Simulation summary

crystal  case  functional  remark  result
gaseous Ir(dmae)  name: (2-dimethylaminoethoxo)iridium  ωB97M-V//ωB97X-D3(BJ)  a ground state's spin is unsure  Ir-centred 6s character of the orbital holding the additional electron in the structurally relaxed anion 55 %; Ir-centred 5d character of the orbital holding the additional electron in the structurally relaxed anion 9 %; O-centred 2p character of the orbital holding the additional electron in the structurally relaxed anion 7 %; proportion of the added electron's orbital lying outside the occupied shells of the free atoms at the optimized anion geometry 21 %; root-mean-square orbital radius r_rms of the excess electron (relaxed anion) 2.1 Å
gaseous Ir(C5Me5)  name: (pentamethylcyclopentadienyl)iridium  ωB97M-V//ωB97X-D3(BJ)  -  Ir-centred 6s character of the orbital holding the additional electron in the structurally relaxed anion 52 %; Ir-centred 5d character of the orbital holding the additional electron in the structurally relaxed anion 19 %; C-centred 2p character of the orbital holding the additional electron in the structurally relaxed anion 14 %; proportion of the added electron's orbital lying outside the occupied shells of the free atoms at the optimized anion geometry 13 %; root-mean-square orbital radius r_rms of the excess electron (relaxed anion) 2.1 Å